Simulation summary

According to RPBE//rev-vdW-DF2, ZnI2 adsorbed on Mo(110) (remark: the same calculation in rev-vdW-DF2 missed its lab check; a bond is so stretched that an adsorbate may be little more than its pieces; some starts fell apart, so it may be short-lived) has an adsorption energy (negative if bound) of -2.29 eV and a formation energy (against Zn(s), HI(g) and H2(g)) of -3.87 eV.